Computed values

MACE-MPA-0 (machine-learned potential) predicts that tetragonal Sr$_2$Ir$_2$O$_5$ (P4/mmm, tetragonal) has a minimum optical phonon frequency ω$_{min}$ at the Γ point (imaginary modes negative) of -189.9 cm⁻¹.

PBE gives tetragonal Ca$_2$SbTaO$_6$ (I4/m, tetragonal) (at 6 GPa) an average electron effective mass of 0.59 m₀.